Simulation summary

Formula & Case & Method & Solute-to-nearest-Rh distance for the S solute [Å] & Bader charge of the S solute [e] & Volume of the Voronoi polyhedron around the S solute [Å^3] \\
\hline
S at the Rh Σ3 (111)[1$\bar{1}$0] symmetric tilt GB (fcc) & most stable site, one solute atom per 0.75 nm² & DFT (r2SCAN) & 2.33 & -0.33 & 13.6 \\